Calculated properties

single Co adatom on Mo(110) with Bi in a quarter of its top layer / r2SCAN+rVV10 (remark: a lower site may have been missed; functionals disagree on its spin; the added element's arrangement is assumed) / d_min(adatom–Mo) at the saddle point of the lowest-energy hopping path: 2.38 Å / hTS of the easiest hop (zero at the clean surface's outermost atom): 1.35 Å / Bader charge at the saddle point for the most favorable hop: 0.08 e / absolute Hirshfeld spin moment of the adatom at the saddle point of the easiest hop: 2.05 μB